Simulation summary

[HSE06] In2SiF6 in Fm-3m: calculated band gap = 4.7 eV
[r2SCAN+rVV10] TlF in I-43d: formation energy = -1.7 eV per atom [lab value: TlF (Pbcm): formation enthalpy -324.6 kJ/mol (298 K)]